We ran ωB97M-V//ωB97X-D3(BJ) on gaseous GeH2I (name: iodogermyl radical) (remark: not checked against measurements; probably a little low, as the bonds to iodine come out too short) and found that its vertical electron affinity is 1.70 eV and its anion vertical detachment energy is 3.06 eV.

We ran B2GP-PLYP-D3(BJ)//ωB97X-D3(BJ) on gaseous SiFBrI2 (name: bromofluorodiiodosilane) (remark: not checked against measurements) and found that its vertical electron affinity is 0.20 eV, its adiabatic electron affinity is 1.46 eV and its anion vertical detachment energy is 2.65 eV.

When gaseous IrI2 (name: iridium diiodide) is calculated with PBE0-D3(BJ)//ωB97X-D3(BJ) (remark: not checked against measurements; probably a little low, as the bonds to iodine come out too short), the vertical electron affinity is 3.06 eV and the anion vertical detachment energy is 3.21 eV.

When gaseous Co(SiCl3)(CO)3 (name: tricarbonyl(trichlorosilyl)cobalt) is calculated with ωB97M-V//ωB97X-D3(BJ) (remark: not checked against measurements), the vertical electron affinity is 1.08 eV.

We ran CCSD(T)//ωB97X-D3(BJ) on gaseous CBrI (name: bromoiodomethylene) (remark: not checked against measurements) and found that its vertical electron affinity is 1.70 eV, its adiabatic electron affinity is 2.07 eV and its anion vertical detachment energy is 2.23 eV.

We ran CCSD(T)//ωB97X-D3(BJ) on gaseous IrCl (name: iridium monochloride) (remark: not checked against measurements; includes a large, rough spin-orbit shift) and found that its vertical electron affinity is 1.80 eV.

We ran CCSD(T)//ωB97X-D3(BJ) on gaseous BH2(CF3) (name: (trifluoromethyl)borane) (remark: not checked against measurements) and found that its vertical electron affinity is 0.65 eV, its adiabatic electron affinity is 0.94 eV and its anion vertical detachment energy is 1.20 eV.

We ran B2GP-PLYP-D3(BJ)//ωB97X-D3(BJ) on gaseous Nb(OH)2 (name: dihydroxoniobium) (remark: not checked against measurements; spin-contaminated) and found that its vertical electron affinity is 0.29 eV, its adiabatic electron affinity is 0.34 eV and its anion vertical detachment energy is 0.32 eV.

When gaseous LuBr (name: lutetium monobromide) is calculated with ωB97M-V//ωB97X-D3(BJ) (remark: not checked against measurements; includes a large, rough spin-orbit shift), the vertical electron affinity is 0.20 eV.

We ran PBE0-D3(BJ)//ωB97X-D3(BJ) on gaseous Ni(CO) (name: carbonylnickel) (remark: not checked against measurements) and found that its vertical electron affinity is 0.58 eV, its adiabatic electron affinity is 0.62 eV and its anion vertical detachment energy is 0.62 eV.

When gaseous AuCl (name: gold monochloride) is calculated with CCSD(T)//ωB97X-D3(BJ) (remark: not checked against measurements), the vertical electron affinity is 2.05 eV, the adiabatic electron affinity is 2.15 eV and the anion vertical detachment energy is 2.39 eV.

When gaseous MoF2(NH2) (name: amidodifluoromolybdenum) is calculated with B2GP-PLYP-D3(BJ)//ωB97X-D3(BJ) (remark: not checked against measurements; spin-contaminated), the vertical electron affinity is 0.65 eV.

We ran r2SCAN-D4//ωB97X-D3(BJ) on gaseous Ir(CO)(N2) (name: carbonyl(dinitrogen)iridium) (remark: not checked against measurements; includes a large, rough spin-orbit shift) and found that its vertical electron affinity is 1.33 eV, its adiabatic electron affinity is 1.83 eV and its anion vertical detachment energy is 2.10 eV.

We ran CCSD(T)//ωB97X-D3(BJ) on gaseous Ru(NMe2) (name: (dimethylamido)ruthenium) (remark: not checked against measurements) and found that its vertical electron affinity is 0.78 eV, its adiabatic electron affinity is 0.81 eV and its anion vertical detachment energy is 0.81 eV.

We ran B2GP-PLYP-D3(BJ)//ωB97X-D3(BJ) on gaseous NiI(NH2) (name: amidoiodonickel) (remark: not checked against measurements; probably a little low, as the bonds to iodine come out too short) and found that its vertical electron affinity is 2.72 eV and its anion vertical detachment energy is 2.79 eV.

When gaseous Ni(C2H4)(CO)2 (name: dicarbonyl(ethylene)nickel) is calculated with B2GP-PLYP-D3(BJ)//ωB97X-D3(BJ) (remark: not checked against measurements), the vertical electron affinity is -0.05 eV, the adiabatic electron affinity is 0.12 eV and the anion vertical detachment energy is 0.22 eV.

We ran ωB97M-V//ωB97X-D3(BJ) on gaseous TaCl (name: tantalum monochloride) (remark: not checked against measurements; a ground state's spin is unsure) and found that its vertical electron affinity is 1.00 eV and its adiabatic electron affinity is 1.12 eV.

When gaseous COI2 (name: diiodooxocarbon) is calculated with ωB97M-V//ωB97X-D3(BJ) (remark: not checked against measurements), the vertical electron affinity is 0.93 eV and the adiabatic electron affinity is 2.47 eV.